crystal & symmetry & case & theory & remark & result \\
\hline
hexagonal WO3 & P6/mmm, No. 191 & Mn replacing W (Mn_W), sublattice concentration 1/6 & DFT (r2SCAN) & doubtful & net spin moment of the cell 1 μB \\
trigonal Se & P3121 & Mo substituting for Se, 5.56% Mo & rVV10 & doubtful: the moment doesn't fit the electron count, so bands are partly filled on this k-mesh & net spin moment of the cell 1.557 μB; largest spin moment on one atom 1.011 μB \\
MoOCl3 & C2 & neutral O vacancy, 30-atom cell & rVV10 & - & net spin moment of the cell 8 μB; largest spin moment on one atom 1.134 μB \\
θ-Al2O3 & C2/m & Cr substituting for Al (6-fold site), 1 in 12 & DFT (PBEsol) & - & net spin moment of the cell 3 μB \\
Na2Ba2UO2S4 & P-1, No. 2 & neutral Ba self-interstitial (Ba_i), 44 atoms per supercell & DFT (PBEsol) & - & net spin moment of the cell 2 μB; largest spin moment on one atom 0.439 μB \\
MgAl2O4 & Cmcm & P substituting for O (next to 2 Al and 2 Mg), 1 in 40 & DFT (PBEsol) & - & net spin moment of the cell 1 μB; largest spin moment on one atom 0.379 μB \\
In4Al2P3As3 & P3m1, No. 156 & neutral P on the Al site (P_Al) (site 1 of 2), 48 atoms per supercell & DFT (r2SCAN) & doubtful & net spin moment of the cell 0.222 μB; largest spin moment on one atom 0.035 μB \\
Si & C2/m, No. 12 & neutral single vacancy (v_Si) (site 2 of 3), 54 atoms per supercell & LMBJ & doubtful: the moment doesn't fit the electron count, so bands are partly filled on this k-mesh & net spin moment of the cell 1 μB; largest spin moment on one atom 0.209 μB \\
cubic perovskite SrTiO3 & - & Ir replacing Ti (Ir_Ti), sublattice concentration 1/8 & DFT (r2SCAN) & - & net spin moment of the cell 1 μB; largest spin moment on one atom 0.518 μB \\
WMo3 & Fm-3m & Fe substituting for Mo (next to 8 Mo), 1 in 24 & hybrid DFT (HSE06) & doubtful & net spin moment of the cell 2 μB \\
CrRuFeGe & R3m, No. 160 & In replacing Ge (In_Ge), sublattice concentration 1/8 & DFT (PBEsol) & doubtful & net spin moment of the cell 0.165 μB; largest spin moment on one atom 2.027 μB \\
CrPtPd6 & P4/mmm, No. 123 & neutral missing Pd atom (v_Pd) (site 1 of 2), 32 atoms per supercell & DFT (PBEsol) & doubtful & net spin moment of the cell 8.12 μB \\
ordered Ga0.75Al0.25N & Pmm2, No. 25 & C replacing N (C_N) (next to 1 Al and 3 Ga), sublattice concentration 1/16 & DFT (PBEsol) & doubtful & net spin moment of the cell 0.344 μB; largest spin moment on one atom 0.100 μB \\
beta-Si3N4 & P63/m, No. 176 & Be replacing Si (Be_Si), sublattice concentration 1/18 & DFT (PBEsol) & doubtful: the moment doesn't fit the electron count, so bands are partly filled on this k-mesh & net spin moment of the cell 1.009 μB; largest spin moment on one atom 0.299 μB \\
zircon-type ScVO4 & I41/amd & Li substituting for V, 1 in 8 & MS-B86bl & - & net spin moment of the cell 3.999 μB; largest spin moment on one atom 0.724 μB \\
Cd2Zn4SeTe5 & P3m1, No. 156 & neutral missing Cd atom (v_Cd) (site 1 of 2), 36 atoms per supercell & DFT (PBEsol) & doubtful: the moment doesn't fit the electron count, so bands are partly filled on this k-mesh & net spin moment of the cell 0.576 μB; largest spin moment on one atom 0.066 μB \\
Ba3MgFe2O9 & P-3m1, No. 164 & Ru replacing Fe (Ru_Fe), sublattice concentration 1/6 & r2SCAN+rVV10 & - & net spin moment of the cell 0.000 μB; largest spin moment on one atom 2.374 μB \\
Fr4AuBr3 & Cmmm, No. 65 & Zn replacing Au (Zn_Au), sublattice concentration 1/4 & DFT (r2SCAN) & - & net spin moment of the cell 1 μB; largest spin moment on one atom 0.352 μB \\
RbBaBr3 & Pmmn, No. 59 & Sr replacing Rb (Sr_Rb), sublattice concentration 1/6 & r2SCAN+rVV10 & - & net spin moment of the cell 1 μB; largest spin moment on one atom 0.055 μB \\
PdGeS3 & - & Au replacing Pd (Au_Pd) in a sheet, sublattice concentration 1/4 & DFT (LDA) & doubtful & net spin moment of the cell 0.000 μB; largest spin moment on one atom 0.000 μB \\
MgBi4O8 & P-1, No. 2 & F replacing O (F_O) (next to 3 Bi), 6.25% F-doped & DFT (r2SCAN) & - & net spin moment of the cell 1 μB; largest spin moment on one atom 0.191 μB \\
Mg3BN3 & P4/mmm, No. 123 & Mn replacing Mg (Mn_Mg) (5-fold site), sublattice concentration 1/24 & DFT (r2SCAN) & - & net spin moment of the cell 5 μB; largest spin moment on one atom 3.938 μB \\
Ta3Nb4N7 & P3m1 & Bi substituting for Ta (site 3 of 3), 16.7% Bi & DFT (LDA) & - & net spin moment of the cell 0.002 μB; largest spin moment on one atom 0.001 μB \\
cotunnite HfO2 & - & Ru replacing Hf (Ru_Hf), sublattice concentration 1/8 & DFT (r2SCAN) & - & net spin moment of the cell 2 μB \\